CoNiF$_4$(010) surface (#65), 10.0 Å film
functional: PBE
net spin moment: 0.83 μB/atom

ordered Ge$_{0.25}$Si$_{0.75}$O$_2$ (#65), neutral O vacancy (site 3 of 3), 24-atom cell, from the pure elements
functional: PBEsol+D3(BJ)
remark: doubtful: it includes the strain energy of another functional's geometry
E$_{form}$: 6.52 eV

Al$_2$Ga$_2$NAs$_3$ (#5)
functional: PBE
mean nearest-neighbor distance d$_{NN}$(Ga): 2.072 Å
mean nearest-neighbor distance d$_{NN}$(Al): 1.932 Å

NaSn$_2$As$_2$(11$\bar{2}$0) surface (#166), 4.1 Å film
functional: PBE
work function Φ: 4.22 eV

rock salt MgTe(001) surface, 9.0 Å film
functional: LDA
theoretical minimum vertical band gap: 1.054 eV
measured: bulk MgTe (zincblende, F-43m): band gap 3.4 eV (direct, low temperature)

Ge$_3$N$_4$ (#220), substitutional O on the N site, 1 in 16
functional: MACE-MPA-0 (machine-learned potential)
substitution energy: -1.95 eV

RhCo (R-3m), (10-11) surface, 4.5 Å film
functional: PBEsol
theoretical E$_{gap}$: 0.00 eV

Zr$_4$RuPt$_3$Si$_4$ (#6), substitutional As on the Si site (site 2 of 4), 1 in 8
functional: MACE-MPA-0 (machine-learned potential)
substitution energy: 0.45 eV

ZnSnAsSb(11$\bar{2}$0) surface (#160), 6.4 Å film
functional: PW91
remark: doubtful: it includes the strain energy of another functional's geometry
E$_{surf}$: 0.49 J m⁻²

ordered W$_{0.25}$Mo$_{0.75}$ (#65)
functional: WC
density of states within about 0.2 eV of the Fermi energy: 0.601 states/eV per atom
mean Fermi velocity ⟨v$_F$⟩: 7.276 10⁵ m/s

In$_2$Ga$_2$As$_3$Sb (#160), neutral As vacancy (next to 3 Ga and 1 In), 32-atom cell
functional: LDA
remark: doubtful
density of states within about 0.4 eV of the Fermi energy: 0.134 states/eV per atom

MgCdZn$_3$S$_5$(11$\bar{2}$0) surface (#160), 7.7 Å film
functional: r²SCAN
electron affinity χ: 3.30 eV

MgCd$_2$Zn$_5$O$_8$ (#156), neutral Zn vacancy (site 3 of 5), 48-atom cell
functional: PBEsol
average outward relaxation of the first-neighbor shell around the defect: 0.288 Å
maximum host-atom displacement: 0.300 Å

Co2Si (Pnma), neutral Co-on-Si antisite, 24-atom cell, Si-rich
functional: MACE-MPA-0 (machine-learned potential)
E$_{form}$: 2.80 eV

C, ultrathin sheet
functional: HSE06+D3(BJ)
remark: doubtful
work function Φ: 4.31 eV

monoclinic Co$_3$Se$_4$(001) surface, 15.8 Å film
functional: PBEsol
net spin moment: 0.11 μB/atom

cinnabar-type HgSe (P3121), (10-10) surface, 13.5 Å film
functional: HSE06@PBE
theoretical E$_{gap}$: 1.78 eV
measured: bulk HgSe (F-43m): band gap 0.0 eV (zero-gap material)

perovskite YTiO$_3$
functional: r2SCAN+rVV10
remark: doubtful: it includes the strain energy of another functional's geometry
formation energy per atom: -3.60 eV/atom

HfSSe (#164), neutral S vacancy, 24-atom cell, from the pure elements
functional: PBE+D3(BJ)
remark: doubtful: the cell isn't fully relaxed
E$_{form}$: 4.38 eV

CuIn2Te4 (I-4), Si substituting for In (site 1 of 2), 1 in 10
functional: PBEsol
cell parameter a: 5.945 Å
c: 12.07 Å
mean dopant–neighbour distance over the 4 closest atoms: 2.561 Å
change in cell volume per atom: -0.764 %

GeSi2N4 (R3m)
functional: PW91
remark: doubtful: it includes the strain energy of another functional's geometry
formation energy per atom: -0.74 eV/atom

NiAs-type PtSn(10$\bar{1}$0) surface, 3.6 Å film
functional: r²SCAN
work function Φ: 4.51 eV

La3ThZn2 (Fmm2)
functional: r²SCAN
cell volume per atom: 28.0 Å3/atom

CsVBr$_3$ (#194)
functional: r²SCAN
remark: not the ground state
largest single-site spin moment (m$_{max}$): 2.576 Bohr magnetons
measured: ordered moment 1.8 μB (CsNiCl3 type, for V, extrapolated to 0 K, neutron diffraction)

NbN(110) surface (#109), 7.1 Å film
functional: SCAN
electron affinity χ: 2.60 eV

Zr$_2$Au(100) surface (#139), 8.3 Å film
functional: rev-vdW-DF2
work function Φ: 3.70 eV

Cu$_2$InGaO$_4$ (#164)
functional: MACE-MPA-0 (machine-learned potential)
formation energy per atom: -1.33 eV/atom

In$_6$P$_3$AsSb$_2$ (#156), neutral Sb vacancy (site 2 of 2), 36-atom cell
functional: PBE
remark: doubtful: the moment doesn't fit the electron count, so bands are partly filled on this k-mesh
total spin moment per cell: 0.530 Bohr magnetons
largest single-site spin moment (m$_{max}$): 0.042 Bohr magnetons

PtNiGeSi (P4mm), (110) surface, 7.0 Å film
functional: LDA
density of states within about 0.2 eV of the Fermi energy: 0.323 states/eV per atom

CaSb$_2$, (010) thin film, about 9 Å thick, with Cd for the outermost Ca
functional: HSE06+D3(BJ)
theoretical E$_{gap}$: 0.00 eV

ordered GaP$_{0.5}$Sb$_{0.5}$ (#156)
functional: PBE
cell parameter a: 4.131 Å
c: 6.836 Å
ρ: 4.802 g/cm^3
mean nearest-neighbor separation: 2.470 Å
average distance between P and its 4 nearest neighbours: 2.465 Å

ZrP$_2$(010) surface (#62), 3.5 Å film
functional: PBEsol
mean nearest-neighbor separation: 2.333 Å
film thickness t from the outermost nuclear positions: 2.074 Å
closest atom–atom distance: 2.215 Å